Computed values

* 4H-SiC (P63mc), La on C's site, on the 2b site with 4 Si neighbours at a mean 1.88 Å, with the pure elements as reservoirs: r2SCAN with HSE06 band edges (remark: not converged with the cell's size; not checked against measurements) E_form (EF at midgap) 11.54 eV, equilibrium charge state for a mid-gap Fermi level 2 e
* dissociation of adsorbed SiBr2I2 into SiBrI2* and Br* on Si-terminated t-MoSi2(112) (tetragonal): harmonic transition-state theory on optB88-vdW//rev-vdW-DF2 (remark: the same calculation in rev-vdW-DF2 missed its lab check on barriers; the barrier may be far too high, as the path may not begin at the reactant's lowest pose; the saddle is mainly another motion than the bond's breaking) log10(k_rev/s⁻¹) at 300 °C, per site at unit coverages -3.4, log10 of the reaction probability per incident gas molecule at 300 °C -0.1
* the reaction CH3C(C)O* → CH2C(C)O* + H* on Mo(321): RPBE//rev-vdW-DF2 (remark: not checked against measurements) reaction energy relative to isolated adsorbed species, without coadsorbate interactions 0.05 eV
* wurtzite AlN with Zn on 16.7% of the cation sites and Ti on 16.7% of the cation sites, (0001) film at -1% biaxial strain, one quasi-random Al32Zn8Ti8N48 cell: DFT-r2SCAN (remark: the same calculation in r2SCAN+rVV10 missed its lab check) ordinary component of the high-frequency dielectric tensor, E ⊥ c 5.26, high-frequency dielectric constant parallel to the c axis 5.55
* non-crystalline InGaZnO4 with 6.9 surface OH groups per square nanometer, bis(ethylcyclopentadienyl)ruthenium adsorbed, 1.16 nm² supercell: transition-state theory on HSE06-D3(BJ)//r2SCAN+rVV10 (remark: not checked against measurements; crowded by its periodic images; one patch of a glass that a learned potential made; the slab has a lower form) Arrhenius Ea for molecular desorption at 250 °C 1.27 eV, log10 of the rate coefficient for molecular desorption in s⁻¹ at 150 °C 2.8, log10 of the rate coefficient for molecular desorption in s⁻¹ at 250 °C 5.7, log10 of the rate coefficient for molecular desorption in s⁻¹ at 350 °C 7.6, log10 of the rate coefficient for molecular desorption in s⁻¹ at 450 °C 9.0
* isolated slab with 10 metal-atom layers built from bulk ferroelectric Pca21 HfO2 in the (101) orientation, polar c axis, bare surfaces: r2SCAN+rVV10 (remark: not checked against measurements; it may have no barrier to the lower form; only metastable) average bond length of 2-fold coordinated O at the positive polar surface 2.03 Å, average Bader charge on O atoms bonded to 2 cations at the positively polarized surface -1.32 e, average bond length of 3-fold coordinated O at the positive polar surface 2.16 Å, average Bader charge on O atoms bonded to 3 cations at the positively polarized surface -1.31 e
* phenol adsorbed on α-quartz SiO2(0001) with 9.7 geminal silanols per nm², molecular adsorbate, areal density 0.70 nm⁻²: r2SCAN+rVV10 closest H···O hydrogen-bonding contact, surface O-H as donor 1.62 Å, largest Δr(O–H) upon adsorption 0.016 Å, largest Δr(C–O) upon adsorption 0.013 Å
* Al2Ti (No. 65), Al–Ti vacancy pair, with b the longer of the a and b axes: DFT-r2SCAN (remark: this method missed its lab check on diffusion in compounds; uses lower magnetic states in which it wasn't relaxed) defect formation energy (effective), E_f^eff, for the on-stoichiometry crystal at 300 °C 3.08 eV
* gas-phase EI fragmentation MoCl(OH) + e⁻ → [Mo(OH)]⁺ + Cl + 2e⁻: ωB97M-V//ωB97X-D3(BJ) (remark: not checked against measurements) reaction threshold energy from thermochemistry at 0 K 11.66 eV
* amorphous In-Ga-Zn-O (In:Ga:Zn = 10:1:1), In atom (neighbours O at 2.04, 2.07, 2.11 and 2.14 Å; nearest metal Ga at 3.26 Å; 2.46 Å from the defect) at an O vacancy (charge +1; the missing O was bonded to 3 In and 1 Ga; nearest metals Ga at 1.9 Å, In at 2.3 Å, In at 2.5 Å, In at 2.8 Å and In at 3.5 Å): HSE06 on r2SCAN geometries (remark: a learned potential made the glass; this form is never the stable one in HSE06) atomic s spin population ρs in the PAW sphere 0.006 electrons, p-projected spin density integrated over the atomic PAW sphere 0.006 electrons, d spin density integrated over the atom's PAW sphere 0.005 electrons
* bixbyite diindium trioxide, substitutional Cr impurity at the In site, C2-symmetric In site, charge +1, 2 unpaired electrons, no free-carrier scattering, 1e20 defects/cm³: PBEsol (partly with r2SCAN force constants) + T-matrix and Boltzmann transport (remark: the same calculation in r2SCAN missed its lab check on dopants that give free carriers; leaves out scattering by the defect's spin or reorientation) average defect scattering rate of 0.5 THz phonons from mass contrast alone 0.0050 ns⁻¹, average defect scattering rate of 1 THz phonons from mass contrast alone 0.077 ns⁻¹, average defect scattering rate of 1.5 THz phonons from mass contrast alone 0.38 ns⁻¹, average defect scattering rate of 2 THz phonons from mass contrast alone 1.2 ns⁻¹, average defect scattering rate of 3 THz phonons from mass contrast alone 6.3 ns⁻¹, average defect scattering rate of 4 THz phonons from mass contrast alone 23 ns⁻¹
* gas-phase formation of GeHCl3 and SiCl(CH3)3 from GeCl4 and SiH(CH3)3 via ligand exchange: transition-state theory with Eckart tunneling on PW6B95-D3(BJ)//ωB97X-D3(BJ) (remark: not checked against measurements) log₁₀[k∞(100 °C)/(cm³ molec⁻¹ s⁻¹)] -33.4, log₁₀[k∞(200 °C)/(cm³ molec⁻¹ s⁻¹)] -29.4, log₁₀[k∞(300 °C)/(cm³ molec⁻¹ s⁻¹)] -26.7, log₁₀[k∞(400 °C)/(cm³ molec⁻¹ s⁻¹)] -24.8
* amorphous In-Ga-Zn-O (In:Ga:Zn = 1:2:1), O atom (bonded to 2 Ga and 1 Zn; 3.94 Å from the defect) at an O vacancy holding one H (charge +1; as H on metal; the missing O was bonded to 1 In, 1 Ga and 1 Zn; nearest metals Ga at 1.7 Å, Zn at 1.9 Å, In at 2.9 Å, Zn at 3.5 Å and Ga at 3.5 Å): HSE06 on r2SCAN geometries (remark: such values missed their lab check; a learned potential made the glass; includes a lasting rearrangement of the glass) oxygen-17 quadrupolar coupling C_Q 4.59 MHz
* the reaction CH2CCO* → CH2C* + CO* on Rh(111): harmonic transition-state theory on RPBE//rev-vdW-DF2 log10(k1/s⁻¹), forward step, T = 200 °C 11.1, log10(k1/s⁻¹), forward step, T = 300 °C 11.4, log10(k1/s⁻¹), forward step, T = 400 °C 11.7, log10(k_rev/s⁻¹) at 300 °C, per site at unit coverages 1.0, log10 of the reaction probability per incident gas molecule at 300 °C 0.0
* polar orthorhombic (Pca21) HfO2 with Ca on 3.12% of the cation sites and compensating vacancies on 1.56% of the O sites, (001) film at -3% biaxial strain, one quasi-random Hf31CaO63 cell: DFT (LDA) (remark: not checked against measurements) calculated energy gap (counting any defect levels) 3.57 eV
* cobalt metal (No. 194), B interstitial, ferromagnetic, most stable site, B next to 6 Co, B taken from α-rhombohedral B: r2SCAN on rescaled RPBE geometries (remark: the same calculation in RPBE missed its lab check on heats of solution; this functional tends to overestimate metals' moments) solution energy E_sol excluding zero-point energy 0.91 eV